DFT results

compound & symmetry & method & E$_{AFM}$ − E$_{FM}$ at the same geometry [meV per magnetic atom] & Δ(E$_{AFM}$ − E$_{FM}$) per +1% volumetric strain [meV per magnetic atom] & FM/AFM ratio of local magnetic moment magnitudes & relative volume excess of the ferromagnetic state over the antiparallel spin state [%] \\
\hline
orthorhombic NiPdPt$_2$O$_6$ & Cmmm, orthorhombic & r2SCAN+U & -4.1 & -0.01 & 1.01 & 0.00 \\